Calculated properties

compound; system; theory; remark; result
nitrided SiO2 on Si(001); "Si atom (bonded to 1 N at 1.85 Å and 3 Si at 2.33 to 2.45 Å; bonded to the added N; 2.4 Å into the Si from the interface) at a Si dangling bond (backed by three Si) with N in place of the Si (charge 0; 1.8 Å into the Si from the interface) in a stack"; HSE06 ΔSCF; "atoms' shifts narrowly missed their lab check; one small model of the interface; the frozen core made Si's shifts 12% too large in test molecules"; Si 2p binding energy minus its mean over interior atoms of the silicon without the defect 0.88 eV
SiO2 on 4H-SiC(1-100); "Si atom (bonded to 3 C at 1.89 to 1.95 Å and 1 Si at 2.51 Å; 1.5 Å from the defect's centre; 1.1 Å into the 4H-SiC from the interface) at an O vacancy (charge 0; 0.3 Å into the amorphous SiO2 from the interface) in a stack"; r²SCAN ΔSCF on HSE06 geometries; "atoms' shifts narrowly missed their lab check; one small model of the interface; the frozen core made Si's shifts 12% too large in test molecules"; ΔE_B(Si 2p) relative to the same atom in the defect-free system -0.62 eV
SiO₂ on strained Si₀.₇₅Ge₀.₂₅(001) lattice-matched in plane to Si; "Si atom (bonded to 3 Si at 2.35 to 2.41 Å and 1 Ge at 2.58 Å; 3.6 Å from the defect's centre; 7.7 Å into the Si0.75Ge0.25 from the interface) at a Ge vacancy (charge 0; 7.7 Å into the Si0.75Ge0.25 from the interface) in a stack"; PBEsol ΔSCF on HSE06 geometries; "atoms' shifts narrowly missed their lab check; one small model of the interface; the alloy is an ordered stand-in; the frozen core made Si's shifts 12% too large in test molecules"; "Si 2p core-level shift relative to the mean binding energy inside defect-free Si₀.₇₅Ge₀.₂₅ 0.03 eV; initial-state component of the Si 2p binding-energy shift, referenced to the average peak position inside the pristine Si₀.₇₅Ge₀.₂₅ 0.18 eV; Si 2p CLS, final-state term (zero at the mean line inside defect-free Si₀.₇₅Ge₀.₂₅) -0.15 eV"